Simulation summary

α-cristobalite SiO2(101) with 4.9 single silanols per nm², band of the bend of OH bonded to In (mixed with the torsion of OH bonded to Si; the lower in wavenumber of 2 such; one mode per cell) at the reacting site after the step In-O-H* + HfCl4 → In-O-HfCl3* + HCl (earlier: InMe3 binds at O-H and loses Me as CH4, then H2O replaces the grafted group's Me with OH, releasing CH4 (twice)), 1.6 nm² cell / rev-vdW-DF2 (remark: such values missed their lab check in r2SCAN+rVV10; the product may have lower forms) / vibrational frequency in the harmonic approximation 761 cm-1